Compound & Case & Functional & Remark & Intrinsic coercive field for forward switching, from the steepest slope of the energy path [MV/cm] & Intrinsic coercive field for backward switching, from the steepest slope of the energy path [MV/cm] \\
\hline
polar o-ZrO2 with 12.5% of the cations replaced by Ti & (001) film with εxx = εyy = -2% in the film plane, one Zr28Ti4O64 SQS supercell, homogeneous reversal, former spacer layers carrying the polarization afterwards and former polar layers acting as spacers & DFT (LDA) & the same calculation in r2SCAN+rVV10 missed its lab check; real films switch at far lower fields & 11.3 & 10.9 \\
Ge- and Ce-codoped o-ZrO2 (Pca2₁), Ge at 3.12% and Ce at 3.12% of the cation sublattice & zero external stress, one special quasi-random Zr30GeCeO64 cell, domain-wall-free switching with interchange of the spacer and polar layers & DFT (LDA) & the same calculation in r2SCAN+rVV10 missed its lab check; real films switch at far lower fields & 7.7 & 8.5 \\
wurtzite Al0.75Sc0.25N with Ca on 8.33% of the cation sites and Ti on 8.33% of the cation sites & stress-free, one quasi-random Al28Sc12Ti4Ca4N48 cell, uniform polarization reversal through the layered hexagonal structure & DFT (LDA) & the same calculation in r2SCAN+rVV10 missed its lab check; real films switch at far lower fields & 7.8 & 5.9 \\
wurtzite AlN with 8.33% Sr and 8.33% Hf on the cation sublattice & 0 GPa, one Al40Sr4Hf4N48 quasirandom supercell, spatially uniform +P to −P switching through P6_3/mmc & DFT (LDA) & the same calculation in r2SCAN+rVV10 missed its lab check; real films switch at far lower fields & 31.1 & 25.1 \\
wurtzite AlN with 16.7% Mg and 16.7% Ti on the cation sublattice & (0001) film, +3% biaxial strain, Al32Mg8Ti8N48 SQS cell, homogeneous polarization switching via the h-BN-like structure & DFT (LDA) & the same calculation in r2SCAN+rVV10 missed its lab check; real films switch at far lower fields & 5.9 & 5.6 \\
polar orthorhombic (Pca21) HfO2 with Gd on 6.25% of the cation sites and compensating vacancies on 1.56% of the O sites & film orientation (001), biaxial strain +1%, one Hf30Gd2O63 SQS, switching path: uniform, via Pbcm, oxygen through the cation planes & r2SCAN+rVV10 & this method missed its lab check; real films switch at far lower fields & 17.9 & 17.5 \\
wurtzite Zn0.67Mg0.33O with Se on 8.33% of the anion sites & stress-free, one quasi-random Zn32Mg16O44Se4 cell, uniform polarization reversal through the layered hexagonal structure & DFT-PBEsol & the same calculation in r2SCAN+rVV10 missed its lab check; real films switch at far lower fields & 21.0 & 18.6 \\
polar orthorhombic (Pca21) HfO2 with Sr on 6.25% of the cation sites and compensating vacancies on 3.12% of the O sites & film orientation (001), biaxial strain -2%, one Hf30Sr2O62 SQS, switching path: uniform, via Pbcm, oxygen through the cation planes & r2SCAN+rVV10 & this method missed its lab check; real films switch at far lower fields & 20.3 & 20.2 \\
wurtzite GaN with 12.5% Be and 12.5% Ti on the cation sublattice & 0 GPa, one Ga36Be6Ti6N48 quasirandom supercell, spatially uniform +P to −P switching through P6_3/mmc & DFT (LDA) & the same calculation in r2SCAN+rVV10 missed its lab check; real films switch at far lower fields & 26.9 & 27.3 \\
polar orthorhombic (Pca21) ZrO2 with Ga on 6.25% of the cation sites and compensating vacancies on 1.56% of the O sites & uniform switching through the tetragonal structure, (001) film, ε_biax = -2%, one quasirandom Zr30Ga2O63 cell & DFT (LDA) & the same calculation in r2SCAN+rVV10 missed its lab check; real films switch at far lower fields & 13.9 & 10.1 \\
polar orthorhombic (Pca21) HfO2 with Sc on 12.5% of the cation sites and compensating vacancies on 3.12% of the O sites & uniform switching through the tetragonal structure, (001) film, ε_biax = -2%, one quasirandom Hf28Sc4O62 cell & DFT (LDA) & the same calculation in r2SCAN+rVV10 missed its lab check; the tetragonal structure is distorted; real films switch at far lower fields & 16.8 & 10.3 \\
polar orthorhombic (Pca21) ZrO2 with Sn on 6.25% of the cation sites & (001) film at +2% biaxial strain, one quasi-random Zr30Sn2O64 cell, uniform polarization reversal through the tetragonal structure & DFT (LDA) & the same calculation in r2SCAN+rVV10 missed its lab check; the tetragonal structure is no minimum here, so the path may pass by others; real films switch at far lower fields & 8.9 & 9.1 \\
wurtzite GaN with 25% Zn and 25% Ge on the cation sublattice & 0 GPa, one Ga24Zn12Ge12N48 quasirandom supercell, spatially uniform +P to −P switching through P6_3/mmc & DFT (LDA) & the same calculation in r2SCAN+rVV10 missed its lab check; real films switch at far lower fields & 40.5 & 38.7 \\
wurtzite GaN with 16.7% Zn and 16.7% Ti on the cation sublattice & (0001) film, -2% biaxial strain, Ga32Zn8Ti8N48 SQS cell, homogeneous polarization switching via the h-BN-like structure & DFT-r2SCAN & the same calculation in r2SCAN+rVV10 missed its lab check; real films switch at far lower fields & 40.7 & 39.9 \\
wurtzite AlN with Ca on 8.33% of the cation sites and Ti on 8.33% of the cation sites & (0001) film at +3% biaxial strain, one quasi-random Al40Ca4Ti4N48 cell, uniform polarization reversal through the layered hexagonal structure & DFT-PBEsol & the same calculation in r2SCAN+rVV10 missed its lab check; real films switch at far lower fields & 15.5 & 14.2 \\
wurtzite GaN with 8.33% Ca and 8.33% Ti on the cation sublattice & (0001) film, +2% biaxial strain, Ga40Ca4Ti4N48 SQS cell, homogeneous polarization switching via the h-BN-like structure & r2SCAN+rVV10 & this method missed its lab check; real films switch at far lower fields & 28.7 & 27.4 \\
Sc- and V-codoped o-ZrO2 (Pca2₁), Sc at 3.12% and V at 3.12% of the cation sublattice & zero stress, single Zr30ScVO64 SQS, homogeneous polarization switching via Pbcm, O ions crossing the cation planes & r2SCAN+rVV10 & this method missed its lab check; real films switch at far lower fields & 12.0 & 12.1 \\
wurtzite AlN with Ca on 16.7% of the cation sites and Si on 16.7% of the cation sites & (0001) film at 0% biaxial strain, one quasi-random Al32Ca8Si8N48 cell, uniform polarization reversal through the layered hexagonal structure & DFT-r2SCAN & the same calculation in r2SCAN+rVV10 missed its lab check; real films switch at far lower fields & 42.3 & 44.0 \\
polar orthorhombic (Pca21) ZrO2 with La on 6.25% of the cation sites and compensating vacancies on 1.56% of the O sites & film orientation (001), biaxial strain +1%, one Zr30La2O63 SQS, switching path: uniform, via Pbcm, oxygen through the cation planes & DFT-r2SCAN & the same calculation in r2SCAN+rVV10 missed its lab check; real films switch at far lower fields & 14.8 & 14.6 \\
polar orthorhombic (Pca21) HfO2 with Ag on 6.25% of the cation sites and compensating vacancies on 4.69% of the O sites & stress-free, one quasi-random Hf30Ag2O61 cell, uniform polarization reversal with oxygen crossing the cation planes, through Pbcm & DFT-PBEsol & the same calculation in r2SCAN+rVV10 missed its lab check; real films switch at far lower fields & 24.9 & 17.0 \\
polar o-ZrO2 with 12.5% of the cations replaced by Ce & (001) film with εxx = εyy = -2% in the film plane, one Zr28Ce4O64 SQS supercell, homogeneous reversal, former spacer layers carrying the polarization afterwards and former polar layers acting as spacers & DFT-r2SCAN & the same calculation in r2SCAN+rVV10 missed its lab check; real films switch at far lower fields & 6.9 & 5.8 \\
wurtzite GaN with Mg on 16.7% of the cation sites and Si on 16.7% of the cation sites & (0001) film at +2% biaxial strain, one quasi-random Ga32Mg8Si8N48 cell, uniform polarization reversal through the layered hexagonal structure & DFT-r2SCAN & the same calculation in r2SCAN+rVV10 missed its lab check; real films switch at far lower fields & 35.7 & 36.2 \\
wurtzite AlN with 12.5% Be and 12.5% Hf on the cation sublattice & 0 GPa, one Al36Be6Hf6N48 quasirandom supercell, spatially uniform +P to −P switching through P6_3/mmc & DFT-r2SCAN & the same calculation in r2SCAN+rVV10 missed its lab check; real films switch at far lower fields & 20.6 & 21.5 \\
Pca2₁ ZrO2 & (011) film, biaxial strain ε = -3%, uniform switching, spacer layer becoming polar and polar layer becoming spacer & DFT-r2SCAN & the same calculation in r2SCAN+rVV10 missed its lab check; real films switch at far lower fields & 8.3 & 8.3 \\